Calculated properties

1. Ca3Au9Si2 (Pnnm): r²SCAN Au–Si nearest-neighbor distance 2.39 Å, first-neighbor distance r(Au–Au) 2.79 Å, Ca–Au nearest-neighbor distance 3.04 Å
2. CaMoO4 (calcium molybdate) (I41/amd): r²SCAN mean Bader charge on calcium atoms 1.67 e, mean Bader charge on molybdenum atoms 2.70 e, mean Bader charge on oxygen atoms -1.09 e
3. BaCrO4 (barium chromate) (Cmcm): r2SCAN shifted to the HSE06 gap refractive index along the a axis at 589 nm 1.95, refractive index n_b at 589 nm 2.03, RI at 589 nm (along c) 1.95; vs experiment: BaCrO4 (hashemite, Pnma): refractive index 1.96 (at 589 nm, orthorhombic)
4. ZnEuRbSe3 (Cmcm): r2SCAN+rVV10 max. atomic-sphere spin moment m_s 6.42 μ_B, ΔE (lowest non-altermagnetic order minus lowest altermagnetic order) -9.7 meV per magnetic atom
5. BiNi4Sr2Sb3 (P-4m2), 121Sb Mössbauer spectrum: r²SCAN average isomer shift relative to InSb 1.31 mm/s
6. OsTaLiSi (F-43m): r²SCAN distance to the convex hull 0.0 meV atom⁻¹, cohesive energy (E_coh) 6.10 eV per atom, ρ 12.23 g/cm^3, formation energy with SOC -0.516 eV per atom
7. VCrNaF6 (P-31c): r2SCAN+U Cr–F nearest-neighbor distance 1.92 Å, V–F nearest-neighbor distance 2.08 Å, Na–F nearest-neighbor distance 2.31 Å
8. Nb2Rb3AsSe11 (Cc): r2SCAN with spin–orbit coupling r2SCAN band gap with spin-orbit coupling 1.42 eV